formula  case  method  Rh–O distance (bond broken in the reaction) [Å]  Mayer bond order of the Rh–O bond broken in the reaction  Al–I distance (bond broken in the reaction) [Å]  Mayer bond order of the Al–I bond broken in the reaction  Rh-I internuclear distance for the bond formed in going from reactants to products [Å]  Rh-I MBO (bond formed on reaction)
the transition state of the gas-phase ligand exchange Rh(acac)(cod) + AlI3 → Rh(cod)I + Al(acac)I2  singlet path, step 1 of 2; acac: acetylacetonate, cod: 1,5-cyclooctadiene  ωB97X-D3(BJ)  2.11  0.29  2.60  0.78  2.69  0.56